DFT results

Crystal  Symmetry  Case  Functional  Remark  Electron work function [eV]
NiAl  Pm-3m  (100) surface, terminated by aluminum atoms,, unreconstructed  r2SCAN+rVV10 on rescaled PBEsol geometries  not checked against measurements  4.06